Calculated properties

r2SCAN + a Boltzmann size-effect model predicts that D022 niobium trialuminide (space group No. 139) (Al3Ti-type (D0_22) monocrystal with (101) top facet, current flow in the plane of that facet and normal to [010], zero surface specularity) (remark: not checked against measurements; its bulk resistivity comes from a calculation that missed its lab check) has a resistivity of a 5 nm wide square wire at 295 K of 158 μΩ-cm, a resistivity of a 10 nm wide square wire at 295 K of 94.3 μΩ-cm and a resistivity of a 20 nm wide square wire at 295 K of 60.1 μΩ-cm.
HSE06 predicts that an interstitial B atom in monoclinic hafnium oxide (space group No. 14) (charge -2, spin 1/2, about C1 symmetry, nucleus: O with 1 B at 1.48 Å and 3 Hf at 2.08 to 2.24 Å, 1.48 Å from the atom with the most spin) (remark: this charge is never the stable one) has a spin-up minus spin-down p occupation in the atom's PAW sphere of 0.057 electrons.
r2SCAN gives substitutional Cu on the Sc site at the Σ5 (210)[001] symmetric tilt grain boundary in L1₂-ordered Al3Sc (replacing the least crowded scandium atom, one solute atom for every 1.12 nm²) (remark: not checked against measurements; the solute relaxes over 1 Å off that site) a segregation energy relative to a substitutional site in bulk Al3Sc (negative = favorable segregation) of -0.85 eV.
scalar-relativistic CCSD(T) predicts that the isolated neutral Mn–Hg diatomic system (lowest electronic state found, unrestricted calculation) (remark: unlike r2SCAN's) has an excess of α over β electrons at an interatomic distance of 0.8 Å of 1.
r2SCAN gives an In atom (bonded to 6 O; to 5 O without the defect; 3.80 Å from the defect) at an O vacancy holding two H (charge 0; as two H on metals; the missing O was bonded to 3 In; nearest metals In at 2.0 Å, In at 2.1 Å, In at 2.3 Å, In at 2.8 Å and In at 3.3 Å) in amorphous ternary oxide containing indium and zinc in a mole ratio of 5 to 1 (remark: not checked against measurements; a learned potential made the glass; with the core hole its sign may differ) an In 1s binding energy shift in the initial-state approximation, relative to the In mean in the pristine film of 0.27 eV and an In 1s binding energy shift in the initial-state approximation, relative to the same atom without the defect of 0.02 eV.
transition-state theory on rev-vdW-DF2//r2SCAN+rVV10 (no better than guessing on published processes) gives the initial uptake of bis(ethylcyclopentadienyl)ruthenium after the inhibitor methoxytrimethylsilane (100 Pa; a full layer wherever it stays) on uncovered Ru(0001) vs. NH2/NH-terminated amorphous Si3N4 (4.3 and 4.3 per nm² respectively) (precursor pressure at the surface 10 Pa) (remark: this method missed its lab check on sticking probabilities; first steps on ideal surfaces, not a film's selectivity; one patch of a glass that a learned potential made; the slab has a lower form; this approach missed its lab check on selectivity; uptake on Ru(0001) is rough; uptake on Si3N4 is rough) a log10 of the uptake rate ratio of Ru(0001) to Si3N4 at 150 °C of 11.4, a log10 of the uptake rate ratio of Ru(0001) to Si3N4 at 250 °C of 9.2 and a log10 of the uptake rate ratio of Ru(0001) to Si3N4 at 350 °C of 7.7.
HSE06 predicts that a V_O filled by one H in amorphous In-Ga-O, In:Ga = 1:5 (mean over 6 sites with 1×In + 2×Ga around each) (remark: a learned potential made the glass; not checked against measurements) has a minimum one-step diffusion barrier for H hopping between metal neighbors in the +1 charge state of 1.74 eV.
LAK on r2SCAN geometries gives an O atom (bonded to 2 In and 2 Zn; 2.47 Å from the defect) at interstitial H (charge -1; as a hydroxyl; nearest metals In at 2.6 Å, Zn at 2.6 Å, In at 2.6 Å, Zn at 2.7 Å and In at 2.9 Å) in amorphous ternary oxide containing indium and zinc in a mole ratio of 1 to 1 (remark: such values missed their lab check; a learned potential made the glass; it may ionize in a larger cell; metals trap two of the electrons, and in HSE06 such forms are almost never as stable as charge +1) a C_Q(¹⁷O) of 2.64 MHz.